Relaxed structures from a DFT study of interstitial Ga near the interface of amorphous Al2O3 on amorphous InGa3Zn2O8

They can include metastable forms and reference structures, such as a clean host or a free molecule. Learned potentials proposed many of the starting structures, and made any amorphous part.

A periodic cell (Al52Ga31In10O158Zn20, charge +2, net moment 1 μB), relaxed in r2SCAN:
271
Lattice="11 0 0 0 11 0 0 0 25.3497" pbc="T T T"
O 7.87 9.415 0.225
Ga 8.331 3.928 0.291
O 0.298 9.961 0.309
In 2.516 3.935 0.465
Zn 7.523 0.349 0.654
Zn 3.636 0.688 0.708
O 5.588 7.228 0.672
Ga 9.596 9.138 0.928
Ga 5.537 5.271 0.963
Ga 3.463 7.386 1.004
O 8.979 5.492 1.123
O 5.835 3.232 1.22
O 3.686 5.507 1.173
O 1.539 7.774 1.206
In 0.014 6.236 1.257
O 8.987 2.846 1.65
O 3.037 2.312 1.677
Zn 10.921 2.913 1.731
O 3.325 10.093 1.718
O 0.399 1.041 1.807
Zn 1.468 9.732 1.92
O 8.995 10.589 2.132
O 6.266 0.362 2.161
O 0.833 4.489 2.303
O 9.865 7.821 2.307
Ga 6.027 2.1 2.616
Zn 8.314 6.413 2.74
O 6.016 5.528 2.792
O 3.958 7.826 2.794
O 7.264 8.005 3.065
Ga 10.299 0.397 3.158
Zn 8.67 3.663 3.32
Ga 2.821 2.006 3.445
Ga 5.642 7.292 3.362
Ga 3.884 9.854 3.442
In 7.296 10.02 3.425
O 0.382 9.847 3.598
O 0.939 6.723 3.841
O 4.641 2.545 3.861
Zn 4.769 4.581 3.881
Ga 10.709 8.088 3.934
O 7.253 2.432 3.966
O 2.893 0.338 4.115
Ga 1.272 4.819 4.063
O 9.99 1.858 4.291
O 8.71 5.255 4.295
Zn 2.779 7.139 4.295
O 5.445 9.761 4.402
O 1.75 2.946 4.561
O 3.109 5.22 4.682
O 8.624 10.673 4.934
O 2.968 8.898 5.03
Zn 1.632 10.343 5.103
Ga 8.3 1.508 5.216
O 5.215 7.198 5.186
Ga 5.479 2.444 5.553
O 5.878 4.255 5.605
O 10.004 7.981 5.589
Zn 10.688 2.915 5.839
O 0.505 4.692 5.795
Ga 4.634 8.82 5.96
O 6.657 1.173 6.184
In 7.78 5.007 6.177
Zn 4.774 5.834 6.413
O 8.74 2.873 6.494
In 2.434 3.849 6.495
Zn 10.716 6.318 6.534
O 4.023 2.401 6.718
In 9.069 9.525 6.656
O 0.581 10.273 6.662
O 4.503 10.403 6.995
O 7.039 9.118 7.202
O 0.941 2.457 7.411
O 1.348 7.002 7.377
Ga 6.278 10.774 7.372
O 9.162 5.754 7.475
Zn 1.491 0.591 7.682
O 6.298 5.919 7.663
Ga 0.875 8.7 7.68
O 3.63 5.036 7.764
O 4.201 7.974 7.761
O 8.802 0.194 8.08
O 10.117 8.724 8.327
Ga 4.369 1.855 8.428
In 7.955 2.157 8.399
O 6.048 1.103 8.712
Zn 2.83 6.652 8.663
Ga 3.822 9.705 8.652
In 6.142 7.758 8.753
O 3.067 0.67 8.868
Ga 5.402 4.751 8.94
O 2.013 9.376 8.921
Ga 0.337 2.666 9.168
O 7.082 3.904 9.164
Zn 8.713 5.054 9.183
O 9.608 3.151 9.48
O 0.206 0.806 9.626
O 4.441 3.21 9.671
Ga 9.502 7.763 9.722
O 5.415 9.613 9.653
Ga 9.532 10.907 9.796
O 1.558 3.861 9.868
O 7.771 7.239 9.916
O 4.895 6.234 9.976
Zn 1.815 10.931 10.293
O 10.031 6.129 10.365
Zn 6.186 0.183 10.534
O 8.099 0.898 10.572
O 2.116 6.783 10.594
O 9.799 9.327 10.832
Ga 3.042 3.258 10.85
In 0.701 5.285 11.193
O 2.925 9.773 11.311
In 9.049 2.615 11.522
O 2.35 1.685 11.555
Zn 7.816 6.246 11.636
Ga 4.467 6.316 11.751
Ga 2.25 8.189 11.79
O 3.568 4.603 12.046
O 5.207 0.905 12.099
O 10.924 3.355 12.121
O 8.214 4.439 12.185
O 10.129 0.811 12.371
O 6.106 6.907 12.408
Zn 3.486 0.177 12.504
Ga 9.987 8.794 12.59
Ga 0.866 1.441 12.74
O 3.526 7.439 12.949
O 8.548 7.701 12.901
O 0.688 8.118 12.883
O 0.644 5.462 13.293
Ga 6.027 1.885 13.358
O 7.885 1.883 13.377
Ga 8.721 0.232 13.477
Ga 6.87 8.177 13.55
O 1.811 10.969 13.515
O 6.028 3.676 13.724
Zn 4.149 4.201 13.784
O 7.055 10.159 13.836
Al 0.066 3.914 13.896
Al 7.827 4.12 13.864
O 9.788 9.85 14.13
O 1.1 2.521 14.171
Al 0.754 6.91 14.207
O 9.454 3.794 14.69
O 7.536 5.641 14.797
Al 3.774 7.537 14.786
O 4.259 5.752 15.024
O 5.522 1.394 15.139
O 5.858 7.689 15.067
O 3.436 9.33 15.106
O 2.128 6.825 15.233
O 10.364 7.206 15.223
Al 2.078 10.505 15.164
Al 6.53 10.942 15.394
O 3.314 3.457 15.479
Al 5.919 5.853 15.654
Al 10.023 8.92 15.673
O 0.852 4.313 15.817
Al 8.796 6.498 15.771
Al 1.583 2.557 15.89
Al 2.55 5.168 15.863
O 8.07 0.49 16.081
O 2.377 0.983 16.078
O 8.365 8.249 16.066
O 0.702 9.674 16.068
Al 4.824 2.752 16.212
O 10.759 1.948 16.435
Ga 9.967 0.308 16.473
Al 9.843 3.596 16.514
O 5.872 4.184 16.508
O 5.808 9.823 16.483
Al 6.702 8.277 16.788
Al 4.143 9.374 16.779
O 9.06 5.211 16.955
O 4.171 7.653 17.008
O 8.142 2.921 17.134
O 6.804 6.437 17.181
Al 7.37 4.497 17.441
O 2.693 5.34 17.599
O 2.963 10.222 17.648
Al 7.861 1.313 17.696
O 4.421 1.995 17.71
O 1.759 2.702 17.827
Al 1.24 9.634 17.888
Al 2.801 1.062 17.953
Al 3.012 6.995 18.169
O 1.56 7.961 18.245
O 10.435 3.582 18.302
O 6.514 0.587 18.443
O 9.455 0.782 18.384
Al 1.356 4.428 18.444
O 10.433 9.173 18.384
O 1.011 0.318 18.547
Al 0.127 1.946 18.497
O 6.984 8.594 18.514
O 0.259 5.806 18.621
Al 9.607 5.138 19.023
Al 7.377 6.892 19.018
Al 10.902 7.495 19.046
O 7.625 4.859 19.144
O 9.124 6.927 19.115
Al 5.186 1.578 19.317
Al 9.578 10.287 19.463
O 4.727 9.368 19.592
Al 6.435 10.003 19.611
O 3.439 0.971 19.711
O 3.58 6.808 19.805
O 2.006 4.327 20.147
O 6.063 6.477 20.134
O 0.594 1.991 20.237
O 6.108 2.9 20.189
O 8.08 10.291 20.294
Al 1.104 0.257 20.508
Al 6.246 4.712 20.576
Al 4.974 7.865 20.61
O 2.15 9.793 20.583
O 5.707 0.463 20.707
O 9.923 4.791 20.732
Al 3.857 10.483 20.719
O 0.295 7.525 20.771
Al 3.071 5.554 20.91
O 10.546 10.477 20.862
Al 1.43 3.076 21.295
O 4.495 4.624 21.41
O 6.399 8.785 21.351
Al 6.701 1.754 21.593
Al 0.186 5.861 21.642
Al 1.817 8.231 21.59
O 3.704 8.312 21.875
O 8.382 2.422 21.964
O 1.944 6.327 22.017
Al 7.734 9.711 21.952
Al 8.97 4.274 22.145
O 7.301 4.937 22.059
O 1.128 0.531 22.298
O 2.812 2.514 22.291
O 0.542 4.037 22.441
O 3.973 10.961 22.532
Al 4.253 3.445 22.708
Al 10.739 10.305 22.661
O 7.139 0.202 22.829
O 9.209 9.136 22.76
O 5.735 2.512 22.892
O 9.887 6.022 22.878
Al 2.593 0.901 23.098
O 0.93 8.942 23.073
O 5.1 6.468 23.327
Al 6.662 5.827 23.455
Al 4.287 7.968 23.485
Al 5.462 10.869 23.528
Al 8.764 1.762 23.582
Al 9.345 7.529 23.572
O 10.089 0.611 23.942
O 9.348 3.637 23.949
O 7.66 7.186 24.016
Al 0.115 4.028 24.113
O 5.509 9.18 24.072
O 4.129 3.549 24.466
O 2.975 8.073 24.643
O 2.181 0.611 24.745
Al 5.769 2.635 24.794
O 6.711 4.657 24.84
Al 1.151 8.461 24.809
O 5.205 0.897 24.934
O 7.596 2.004 24.905
O 0.989 5.241 25.009
O 10.366 7.769 25
O 0.604 2.67 25.136
Al 6.66 8.25 25.063
Al 0.49 0.818 25.296

A periodic cell (Al52Ga31In10O158Zn20, charge +3), relaxed in r2SCAN:
271
Lattice="11 0 0 0 11 0 0 0 25.3497" pbc="T T T"
O 7.894 9.403 0.214
Ga 8.334 3.907 0.271
O 0.314 9.931 0.291
In 2.519 3.916 0.469
Zn 7.555 0.338 0.652
Zn 3.639 0.685 0.717
O 5.585 7.193 0.654
Ga 9.614 9.11 0.93
Ga 5.541 5.234 0.955
Ga 3.478 7.359 1.006
O 9 5.47 1.081
O 5.851 3.21 1.212
O 3.695 5.48 1.177
O 1.554 7.747 1.201
In 0.034 6.207 1.256
O 8.992 2.821 1.631
O 3.065 2.305 1.688
Zn 10.93 2.894 1.727
O 3.352 10.07 1.698
O 0.428 1.025 1.777
Zn 1.498 9.695 1.908
O 9.04 10.562 2.144
O 6.318 0.356 2.16
O 0.857 4.468 2.296
O 9.902 7.8 2.309
Ga 6.049 2.085 2.617
Zn 8.336 6.42 2.681
O 6.061 5.507 2.767
O 3.991 7.814 2.788
O 7.285 8.021 2.962
Ga 10.366 0.373 3.14
Zn 8.671 3.659 3.287
Ga 5.686 7.277 3.312
Ga 3.928 9.853 3.42
In 7.361 10.015 3.435
Ga 2.875 2.009 3.462
O 0.43 9.827 3.594
O 0.992 6.732 3.824
O 4.692 2.544 3.886
Zn 4.827 4.591 3.901
Ga 10.738 8.073 3.949
O 7.274 2.407 3.989
Ga 1.331 4.835 4.049
O 2.925 0.327 4.096
O 8.764 5.268 4.219
O 10.056 1.834 4.258
Zn 2.822 7.149 4.31
O 5.502 9.796 4.369
O 1.804 2.958 4.567
O 3.168 5.237 4.676
O 3.057 8.903 5.029
O 8.643 10.677 5.003
Zn 1.686 10.316 5.102
Ga 8.386 1.522 5.205
O 5.37 7.208 5.156
Ga 5.573 2.469 5.572
O 5.954 4.289 5.603
O 10.07 8.01 5.622
Zn 10.805 2.932 5.774
O 0.58 4.728 5.777
Ga 4.758 8.84 5.908
In 7.858 5.053 6.097
O 6.797 1.285 6.347
O 8.857 2.932 6.416
Zn 4.874 5.908 6.441
In 2.522 3.884 6.494
Zn 10.793 6.329 6.556
O 4.128 2.428 6.748
In 9.183 9.588 6.743
O 0.641 10.256 6.667
O 4.657 10.424 6.956
O 7.171 9.165 7.289
O 1.028 2.513 7.374
O 9.212 5.75 7.42
O 1.419 6.99 7.42
Ga 6.397 10.806 7.475
O 4.316 7.956 7.644
Zn 1.504 0.632 7.667
O 6.4 5.905 7.717
Ga 0.933 8.693 7.704
O 3.72 5.063 7.757
O 8.858 0.303 8.315
In 7.993 2.254 8.261
O 10.197 8.742 8.375
Ga 4.445 1.834 8.454
Ga 3.871 9.687 8.53
Zn 2.939 6.703 8.655
O 3.146 0.615 8.815
O 6.122 1.093 8.848
In 6.225 7.774 8.76
O 2.131 9.265 8.939
Ga 5.44 4.759 8.962
Ga 0.401 2.69 9.13
Zn 8.664 5.253 9.152
O 7.153 3.916 9.277
O 0.382 0.794 9.445
O 9.645 3.138 9.414
O 4.472 3.226 9.671
O 5.33 9.506 9.655
O 1.561 3.942 9.854
O 4.88 6.272 9.941
O 7.906 7.278 9.904
Ga 9.666 7.844 9.851
Ga 9.662 10.986 10.024
Zn 1.885 10.852 10.227
O 10.16 6.145 10.308
Zn 5.993 0.015 10.616
Ga 3.046 3.319 10.808
O 2.25 6.88 10.797
O 10.19 9.315 10.946
O 7.906 10.898 10.939
In 0.795 5.384 11.268
In 9.075 3.019 11.42
O 2.892 9.817 11.435
O 2.323 1.773 11.515
O 10.063 1.089 11.688
Ga 4.303 6.472 11.681
Zn 7.77 6.487 11.685
O 3.495 4.68 12.024
Ga 2.166 8.301 12.03
O 5.073 0.997 12.104
O 10.969 3.529 12.131
O 8.212 4.703 12.21
O 6.012 7.1 12.322
Ga 0.738 1.572 12.519
Zn 3.341 0.31 12.556
Ga 8.296 0.25 12.667
Ga 10.006 8.995 12.774
O 7.816 2.01 13.008
O 8.525 7.926 13.002
O 3.484 7.482 13.072
O 0.652 8.274 13.226
Ga 5.977 2.003 13.278
O 1.577 0.048 13.44
O 0.439 5.612 13.392
Ga 6.749 8.307 13.524
O 6.014 3.782 13.718
Zn 4.134 4.29 13.731
O 6.863 10.222 13.723
Al 7.793 4.255 13.84
O 9.616 10.562 13.757
Al 0.022 3.985 13.938
O 0.895 2.448 14.123
Al 0.604 6.962 14.446
O 9.368 3.759 14.66
O 7.519 5.736 14.789
Al 3.672 7.515 14.871
O 5.644 1.473 15.097
O 4.219 5.742 15.073
O 5.799 7.718 15.071
O 3.157 9.329 15.122
Al 1.797 10.502 15.081
O 2.065 6.768 15.33
Al 6.598 10.977 15.316
Ga 9.945 0.394 15.395
O 3.293 3.396 15.4
Al 5.903 5.88 15.64
O 10.351 7.185 15.662
Al 1.507 2.48 15.812
O 0.842 4.254 15.754
Al 2.531 5.092 15.842
O 0.14 9.977 15.811
Al 8.656 6.537 15.932
O 2.29 0.897 16.046
O 8.195 0.292 16.073
Al 4.846 2.764 16.142
O 8.323 8.349 16.143
O 10.636 1.842 16.313
O 5.763 9.885 16.375
Al 9.738 3.487 16.475
O 5.859 4.206 16.486
Al 10.045 8.749 16.526
Al 4.094 9.454 16.628
Al 6.627 8.337 16.758
O 8.968 5.102 16.96
O 4.081 7.722 16.953
O 8.09 2.789 17.091
O 6.829 6.486 17.13
Al 7.332 4.349 17.451
O 4.438 2.024 17.65
O 2.648 5.281 17.582
Al 8.013 1.151 17.663
O 1.688 2.622 17.757
O 3.204 10.335 17.752
Al 2.823 1.136 17.915
Al 2.952 6.953 18.099
O 10.428 3.51 18.228
O 1.528 8.039 18.235
O 10.167 9.029 18.279
O 6.564 0.55 18.392
Al 1.272 4.357 18.389
Al 0.038 1.798 18.45
O 0.214 5.786 18.547
O 6.887 8.582 18.496
O 1.059 0.218 18.633
O 9.483 0.789 18.55
Al 1.914 9.66 18.693
Al 9.556 5.077 18.963
Al 7.307 6.869 18.972
Al 10.834 7.443 19.041
O 7.559 4.812 19.119
O 9.062 6.857 19.075
Al 5.244 1.591 19.241
Al 9.552 10.255 19.448
Al 6.428 10.005 19.558
O 3.483 1.045 19.697
O 4.715 9.371 19.675
O 3.508 6.821 19.755
O 1.958 4.3 20.086
O 6 6.45 20.092
O 0.548 1.983 20.221
O 6.114 2.879 20.174
O 8.059 10.175 20.296
Al 1.03 0.295 20.549
O 2.177 9.788 20.468
Al 6.219 4.69 20.559
Al 4.951 7.851 20.643
O 5.724 0.455 20.66
O 9.898 4.755 20.678
O 0.297 7.497 20.734
Al 3.977 10.615 20.733
Al 3.043 5.519 20.836
O 10.564 10.357 20.841
Al 1.407 3.072 21.258
O 4.457 4.593 21.362
O 6.36 8.694 21.445
Al 6.701 1.74 21.589
Al 0.154 5.803 21.609
Al 1.814 8.115 21.638
O 3.646 8.25 21.896
O 8.38 2.397 21.954
O 7.286 4.92 22.033
O 1.913 6.251 21.98
Al 7.699 9.647 21.963
Al 8.954 4.248 22.116
O 1.143 0.444 22.3
O 2.777 2.501 22.275
O 0.501 4.01 22.408
O 3.982 10.963 22.526
Al 4.231 3.435 22.691
Al 10.716 10.229 22.666
O 7.107 0.164 22.801
O 9.86 5.999 22.833
O 9.196 9.094 22.764
O 5.718 2.503 22.867
Al 2.592 0.897 23.102
O 0.929 8.879 23.056
O 5.088 6.422 23.298
Al 6.657 5.804 23.443
Al 4.296 7.929 23.493
Al 8.788 1.757 23.574
Al 9.334 7.488 23.581
Al 5.466 10.839 23.554
O 10.097 0.578 23.913
O 9.35 3.617 23.929
O 7.652 7.155 24.03
Al 0.118 4.003 24.098
O 5.496 9.154 24.1
O 4.117 3.525 24.451
O 2.975 8.032 24.637
O 2.192 0.594 24.74
Al 5.771 2.623 24.777
O 6.708 4.619 24.817
Al 1.159 8.419 24.811
O 5.202 0.89 24.93
O 7.602 1.978 24.881
O 0.995 5.217 24.987
O 10.376 7.734 24.991
O 0.603 2.644 25.115
Al 6.67 8.233 25.082
Al 0.5 0.791 25.284

A periodic cell (Al52Ga31In10O158Zn20, charge +3), relaxed in r2SCAN:
271
Lattice="11 0 0 0 11 0 0 0 25.3497" pbc="T T T"
Ga 8.297 3.932 0.245
O 7.879 9.436 0.198
O 0.283 9.931 0.267
O 5.484 7.177 0.408
In 2.49 3.92 0.47
Zn 7.601 0.394 0.702
Zn 3.672 0.708 0.775
Ga 5.517 5.275 0.924
Ga 9.583 9.12 0.927
Ga 3.438 7.362 0.973
O 8.913 5.508 1.075
O 5.905 3.292 1.215
O 3.663 5.488 1.163
O 1.523 7.755 1.191
In 10.98 6.215 1.312
O 8.982 2.873 1.625
O 3.055 2.34 1.704
O 3.312 10.097 1.723
O 0.388 1.005 1.812
Zn 10.907 2.876 1.766
Zn 1.454 9.737 1.897
O 9.002 10.597 2.111
O 6.281 0.405 2.156
O 0.8 4.464 2.328
O 9.842 7.819 2.322
Ga 6.057 2.142 2.615
O 6.009 5.593 2.737
Zn 8.252 6.437 2.7
O 3.968 7.824 2.737
O 7.199 8.066 2.869
Ga 10.291 0.378 3.192
Zn 8.669 3.732 3.281
Ga 5.634 7.337 3.374
Ga 3.875 9.872 3.44
In 7.289 10.045 3.411
Ga 2.843 2.028 3.473
O 0.387 9.834 3.596
O 4.664 2.573 3.849
Zn 4.785 4.613 3.845
O 0.929 6.72 3.8
O 7.292 2.484 3.937
Ga 10.703 8.081 3.946
O 2.898 0.354 4.128
Ga 1.285 4.823 4.073
Zn 2.772 7.151 4.223
O 10.022 1.875 4.285
O 8.687 5.32 4.265
O 5.448 9.753 4.376
O 1.774 2.967 4.586
O 3.124 5.255 4.643
O 8.66 10.698 4.879
O 2.979 8.895 4.992
Zn 1.637 10.335 5.105
Ga 8.318 1.548 5.191
O 5.26 7.23 5.179
Ga 5.486 2.482 5.551
O 5.89 4.289 5.567
O 10.035 8 5.617
Zn 10.682 2.947 5.849
O 0.519 4.724 5.805
Ga 4.634 8.84 5.954
O 6.661 1.181 6.11
In 7.784 5.049 6.17
Zn 4.772 5.847 6.367
O 8.734 2.919 6.467
In 2.433 3.853 6.516
Zn 10.739 6.331 6.589
In 9.078 9.555 6.627
O 4.044 2.422 6.724
O 0.623 10.292 6.685
O 4.517 10.442 6.969
O 7.054 9.151 7.187
Ga 6.299 10.813 7.327
O 0.933 2.476 7.407
O 9.152 5.801 7.472
O 1.313 7.039 7.501
O 6.29 5.97 7.625
Zn 1.527 0.638 7.676
O 3.632 5.064 7.718
O 4.204 8.027 7.723
Ga 0.87 8.752 7.757
O 8.812 0.255 7.976
Ga 4.411 1.878 8.434
In 7.975 2.203 8.393
O 10.094 8.871 8.395
Ga 3.84 9.753 8.632
O 6.087 1.116 8.686
Zn 2.897 6.698 8.652
In 6.146 7.79 8.735
O 3.093 0.703 8.873
Ga 5.403 4.792 8.898
O 2.046 9.408 8.974
O 7.079 3.956 9.107
Ga 0.329 2.711 9.172
Zn 8.739 5.086 9.194
O 9.599 3.187 9.457
O 0.2 0.845 9.642
O 4.46 3.253 9.651
O 5.408 9.627 9.666
Ga 9.56 10.87 9.661
O 1.59 3.909 9.795
Ga 9.479 7.813 9.756
O 4.795 6.28 9.882
O 7.757 7.232 9.92
O 10.102 6.189 10.284
Zn 1.822 10.994 10.305
Zn 6.263 0.176 10.528
O 8.182 0.906 10.502
O 2.214 6.859 10.713
Ga 3.042 3.283 10.802
O 9.78 9.381 10.846
In 0.754 5.364 11.14
O 2.803 9.852 11.439
In 9.077 2.543 11.523
O 2.396 1.72 11.557
Zn 7.712 6.216 11.64
Ga 4.246 6.37 11.643
O 10.929 3.48 11.923
Ga 2.107 8.286 11.923
O 5.246 1.046 11.973
O 3.442 4.64 12.022
O 8.227 4.42 12.137
O 5.936 6.742 12.372
Zn 3.631 0.186 12.517
Ga 9.748 8.922 12.616
O 10.266 1.061 12.745
Ga 1.038 1.51 12.822
O 8.377 7.722 12.864
O 3.457 7.519 12.976
O 0.54 8.249 13.02
Ga 6.091 1.86 13.327
O 0.555 5.558 13.299
Ga 6.616 8.119 13.43
O 7.939 2.027 13.471
Al 10.921 3.98 13.617
O 6.331 9.908 13.622
O 2.017 0.165 13.702
O 5.989 3.655 13.719
Zn 4.148 4.186 13.698
Al 7.798 4.068 13.801
O 1.165 2.836 14.096
O 9.48 9.933 14.12
Ga 9.195 0.824 14.304
Al 0.65 6.955 14.293
O 9.486 3.824 14.632
Al 3.739 7.522 14.736
O 7.506 5.569 14.78
O 5.447 1.292 15.034
O 4.204 5.699 15.025
O 5.712 7.58 15.073
Al 6.324 10.716 15.148
O 2.09 6.815 15.276
O 10.229 7.189 15.304
O 3.24 9.244 15.295
Al 1.919 10.443 15.265
O 3.438 3.319 15.428
Al 9.726 8.904 15.527
Al 5.904 5.76 15.607
O 7.922 0.238 15.721
Al 1.781 2.684 15.712
O 10.258 1.654 15.815
Al 2.684 5.23 15.937
Al 8.645 6.432 15.908
O 0.3 9.824 15.989
O 8.192 8.227 16.094
Al 4.914 2.624 16.163
O 1.905 0.995 16.272
O 1.189 4.265 16.285
Al 9.594 3.29 16.419
O 5.82 4.122 16.515
O 5.689 9.82 16.486
Al 6.466 8.202 16.812
O 8.996 4.972 16.935
Al 4.061 9.375 16.889
Ga 10.849 0.33 16.955
O 7.936 2.656 16.976
O 6.865 6.344 17.134
O 4.437 7.716 17.257
Al 7.853 0.933 17.369
Al 7.32 4.285 17.443
O 4.405 1.854 17.658
O 3.057 5.365 17.676
O 2.839 10.251 17.729
O 9.351 0.284 18.102
Al 2.784 1.094 18.076
O 1.832 2.705 18.179
O 10.16 3.2 18.203
Al 1.643 4.496 18.307
O 1.756 7.77 18.323
O 6.547 0.459 18.406
Al 3.311 6.97 18.358
O 0.276 5.566 18.528
O 6.99 8.513 18.507
O 0.86 0.441 18.639
O 10.713 9.061 18.653
Al 1.518 9.462 18.666
Al 0.316 2.18 18.922
Al 9.598 4.939 18.938
Al 7.417 6.816 18.938
O 9.185 6.779 18.962
Al 10.979 7.276 18.991
O 7.632 4.708 19.121
Al 5.25 1.451 19.276
Al 9.596 10.144 19.491
Al 6.455 9.906 19.591
O 4.741 9.268 19.663
O 3.475 0.873 19.773
O 3.676 6.805 20.041
O 6.139 6.412 20.095
O 6.073 2.833 20.156
O 2.052 4.407 20.209
O 8.096 10.162 20.295
O 1.994 9.747 20.393
Al 6.276 4.642 20.531
O 0.615 2.003 20.591
Al 1.036 0.263 20.724
O 5.776 0.389 20.706
O 9.964 4.67 20.689
O 0.368 7.349 20.721
Al 3.927 10.369 20.829
Al 5.087 7.744 20.852
O 10.459 10.556 20.958
Al 3.139 5.544 21.082
Al 1.542 3.197 21.407
O 6.418 8.777 21.443
Al 6.723 1.734 21.539
O 4.535 4.534 21.471
Al 0.211 5.782 21.665
Al 1.784 8.127 21.653
O 8.379 2.416 21.925
O 3.597 8.605 21.891
O 7.282 4.912 22.027
Al 7.757 9.707 21.977
Al 8.948 4.262 22.124
O 1.997 6.336 22.156
O 1.226 0.282 22.445
O 2.809 2.463 22.369
O 0.613 4.118 22.515
O 4.043 0.034 22.574
Al 4.292 3.337 22.725
O 9.835 6.005 22.804
O 5.134 6.754 22.786
O 9.199 9.093 22.797
Al 10.689 10.229 22.757
O 7.242 0.23 22.858
O 5.753 2.4 22.892
O 0.845 8.809 23.064
Al 2.638 0.865 23.202
Al 6.572 5.892 23.335
Al 8.704 1.688 23.533
Al 4.27 8.137 23.47
Al 9.314 7.475 23.584
Al 5.534 10.982 23.567
O 10.078 0.601 23.938
O 9.336 3.637 23.912
O 7.604 7.189 23.978
O 5.516 9.278 24.094
Al 0.079 4.023 24.159
O 4.144 3.559 24.461
O 2.954 8.062 24.614
O 6.618 4.685 24.722
O 2.201 0.622 24.835
Al 5.792 2.676 24.809
Al 1.113 8.39 24.813
O 7.603 2.033 24.899
O 5.216 0.955 24.988
O 10.326 7.719 25.017
Al 6.66 8.289 25.042
O 0.598 2.656 25.142
O 0.947 5.24 25.051
Al 0.485 0.805 25.315
